[r²SCAN] LaHfZn17 (R3m, No. 160): colour CIELAB (L*) = 83, colour CIELAB (a*) = 1, colour CIELAB (b*) = -4, colour CIELAB (C*) = 4
[r²SCAN] In7Ga4 (P-6m2, No. 187): colour CIELAB (L*) = 94, colour CIELAB (a*) = 0.00, colour CIELAB (b*) = 1, colour CIELAB (C*) = 1
[r²SCAN] Ca3LaRh (C2/m, No. 12): colour CIELAB (L*) = 75, colour CIELAB (a*) = 5, colour CIELAB (b*) = 9, colour CIELAB (C*) = 10
[r²SCAN] SrAg8Al4 (I4/mmm, No. 139): colour CIELAB (L*) = 85, colour CIELAB (a*) = 2, colour CIELAB (b*) = 2, colour CIELAB (C*) = 3
[r²SCAN] Ta2NbAu2 (I4/mmm): colour CIELAB (L*) = 77, colour CIELAB (a*) = 0.00, colour CIELAB (b*) = -3, colour CIELAB (C*) = 3
[r²SCAN] Sc2Ir4GaSi3 (P-4m2): colour CIELAB (L*) = 75, colour CIELAB (a*) = 2, colour CIELAB (b*) = -2, colour CIELAB (C*) = 3
[r²SCAN] Mg5Pd6Cu (Immm, No. 71): colour CIELAB (L*) = 82, colour CIELAB (a*) = 3, colour CIELAB (b*) = 5, colour CIELAB (C*) = 6
[r2SCAN+rVV10] 1T-TiSeS: colour CIELAB (L*) = 69, colour CIELAB (a*) = 10, colour CIELAB (b*) = 17, colour CIELAB (C*) = 20
[r²SCAN] Nb5V2Mo5 (C2/m): colour CIELAB (L*) = 82, colour CIELAB (a*) = 0.00, colour CIELAB (b*) = 1, colour CIELAB (C*) = 1
[r²SCAN] Ba3Cu4Si4 (C2/m): colour CIELAB (L*) = 73, colour CIELAB (a*) = 6, colour CIELAB (b*) = 14, colour CIELAB (C*) = 15
[r²SCAN] Sc2NiIrIn4 (Amm2, No. 38): colour CIELAB (L*) = 77, colour CIELAB (a*) = 2, colour CIELAB (b*) = 1, colour CIELAB (C*) = 2
[r²SCAN] MgAg2Ga (P4/mmm, No. 123): colour CIELAB (L*) = 86, colour CIELAB (a*) = 1, colour CIELAB (b*) = -1, colour CIELAB (C*) = 2
[r²SCAN] Ba2PdAu (P4/mmm, No. 123): colour CIELAB (L*) = 73, colour CIELAB (a*) = 2, colour CIELAB (b*) = -7, colour CIELAB (C*) = 7
[r2SCAN+rVV10] K2SrZnBi2 (Pmc2_1, No. 26): colour CIELAB (L*) = 71, colour CIELAB (a*) = -1, colour CIELAB (b*) = 2, colour CIELAB (C*) = 2
[r²SCAN] La2Ir3ZnSn4 (P-4m2, No. 115): colour CIELAB (L*) = 75, colour CIELAB (a*) = 0.00, colour CIELAB (b*) = 9, colour CIELAB (C*) = 9
[r²SCAN] Mg3RhPt2 (P-3m1): colour CIELAB (L*) = 84, colour CIELAB (a*) = 0.00, colour CIELAB (b*) = 7, colour CIELAB (C*) = 7